optB88-vdW//rev-vdW-DF2 run on the reaction RuO(tmm)* → RuO* + tmm* on Ru(0001), tmm: trimethylenemethane (remark: the same calculation in rev-vdW-DF2 missed its lab check) finished: activation barrier from the adsorbed reactant = 0.59 eV
RPBE//rev-vdW-DF2 run on CH2C(ads) → CH2(ads) + C(ads) on Al-terminated RuAl(100) finished: activation barrier from the adsorbed reactant = 1.61 eV
r²SCAN+rVV10//rev-vdW-DF2 run on SiH2I2* -> SiHI2* + H* on δ-Ni2Si(100) with Ni termination, in the b < a < c setting (remark: the same calculation in rev-vdW-DF2 missed its lab check; an adsorbate has partly split; it probably has a faster way to split) finished: activation barrier from the adsorbed reactant = 0.10 eV
optB88-vdW//rev-vdW-DF2 run on the reaction Rh(CH2CHCH2)3* → Rh(CH2CHCH2)2(CH2CHCH)* + H* on Rh(111) precovered with 5.1 H per nm², 1.57 nm² cell (remark: the same calculation in rev-vdW-DF2 missed its lab check on clean surfaces' barriers) finished: activation barrier from the adsorbed reactant = 0.72 eV, energy of the transition state less that on the clean surface, both relative to the gas = -0.01 eV
optB88-vdW//rev-vdW-DF2 run on CH2C(O)N(a) → CH2(a) + NCO(a) on the copper (111) surface (remark: the same calculation in rev-vdW-DF2 missed its lab check) finished: activation barrier from the adsorbed reactant = 0.80 eV
rev-vdW-DF2 run on reaction C2H4* → 2 CH2* on Al-terminated θ-CuAl2(001) (remark: this method missed its lab check; the surface itself rearranges) finished: activation barrier from the adsorbed reactant = 1.71 eV, energy of the transition state relative to the gas-phase reactant = 0.52 eV
rev-vdW-DF2 run on splitting of surface-bound SiHN(CH3)2 into surface-bound N(CH3)2 and SiH on the Si-terminated (210) face of TiSi (b shortest, a longest) (remark: this method missed its lab check) finished: activation barrier from the adsorbed reactant = 0.96 eV
r²SCAN+rVV10//rev-vdW-DF2 run on CH3CCH(a) → CH2CCH(a) + H(a) on the Mo(110) facet (remark: the same calculation in rev-vdW-DF2 missed its lab check) finished: activation barrier from the adsorbed reactant = 0.70 eV, energy of the transition state relative to the gas-phase reactant = -3.66 eV
RPBE//rev-vdW-DF2 run on the reaction TiCl2* → TiCl* + Cl* on Si-terminated C54-TiSi2(111) finished: activation barrier from the adsorbed reactant = 0.38 eV
r²SCAN+rVV10//rev-vdW-DF2 run on Al(CH3)F2(ads) → Al(CH3)F(ads) + F(ads) on Al-terminated Al3Ta(110) (remark: the same calculation in rev-vdW-DF2 missed its lab check; the top lies below the separated reactants or products) finished: activation barrier from the adsorbed reactant = 0.75 eV, energy of the transition state relative to the gas-phase reactant = -1.63 eV
r²SCAN+rVV10//rev-vdW-DF2 run on scission of CH3CH2CH2C* into CH3CH2CHC* and H* on γ-TiAl(110) terminated by Al (remark: the same calculation in rev-vdW-DF2 missed its lab check; the slab's lower magnetic state isn't used) finished: activation barrier from the adsorbed reactant = 0.93 eV
rev-vdW-DF2 run on splitting of HCOOH* into HCO* and OH* on the (111) face of iridium with preadsorbed fluorine at 11.6 × 10¹⁴ cm⁻², simulation cell of 1.03 nm² in the surface plane (remark: this method missed its lab check on clean surfaces' barriers) finished: activation barrier from the adsorbed reactant = 0.65 eV, reverse activation barrier from the separately adsorbed products = 0.35 eV, energy of the transition state less that on the clean surface, both relative to the gas = -0.70 eV
optB88-vdW//rev-vdW-DF2 run on the reaction (CH3)3CNH2* → (CH3)3CNH* + H* on Si-terminated TaSi2(10-12) (remark: the same calculation in rev-vdW-DF2 missed its lab check) finished: activation barrier from the adsorbed reactant = 0.97 eV, energy of the transition state relative to the gas-phase reactant = -0.23 eV
r²SCAN+rVV10//rev-vdW-DF2 run on the reaction BO* → B* + O* on Si-terminated MnP-type RhSi(011) (axes b < a < c) (remark: the same calculation in rev-vdW-DF2 missed its lab check) finished: activation barrier from the adsorbed reactant = 2.79 eV
rev-vdW-DF2 run on splitting of SiHN(CH3)2* into N(CH3)2* + SiH* on the mixed nickel/silicon-terminated NiSi(111) surface (remark: this method missed its lab check) finished: activation barrier from the adsorbed reactant = 0.20 eV
rev-vdW-DF2 run on reaction Al(N(CH3)2)2(dmap)* → Al(N(CH3)2)(dmap)* + N(CH3)2* on Al/Ni-terminated NiAl(110), dmap: 1-dimethylamino-2-propoxide (remark: this method missed its lab check) finished: activation barrier from the adsorbed reactant = 0.51 eV, energy of the transition state relative to the gas-phase reactant = -2.01 eV